DFT results

Q: What does optPBE-vdW give for Pd$_{7}$Ge (Fm$\bar{3}$m)?
A: The bulk modulus is 158 GPa.

Q: What does GGA-PBEsol give for Al3MoRu2 (P4/mmm) (on the lattice of Ti3MoRu2)?
A: The bulk modulus is 162 GPa.

Q: What does PET-OMAD-S (machine-learned potential) give for Li3LaAg4 (R-3m)?
A: The bulk modulus is 42 GPa.

Task: estimate the PET-OMat-S (machine-learned potential) result for Co$_{6}$CdHg$_{2}$Si$_{3}$ (Cmmm).
Answer: bulk modulus 154 GPa

Q: What does MACE-MPA-0 (machine-learned potential) give for CaYCu$_{2}$Ga (Imm2)?
A: The bulk modulus is 57 GPa.

Q: What does HSE give for W$_{3}$Co$_{2}$Al$_{3}$ (P$\bar{6}$2m)?
A: The bulk modulus is 216 GPa.

Task: estimate the GGA-PBEsol result for IrFeZn$_{6}$ (Pmm2) (remark: not the ground state).
Answer: bulk modulus 139 GPa

Q: What does PET-OMat-S (machine-learned potential) give for CuAu-ordered CuInS2 (P-4m2)?
A: The bulk modulus is 65 GPa.
As measured, CuInS2 (chalcopyrite, I-42d) has a bulk modulus of 71.1 GPa.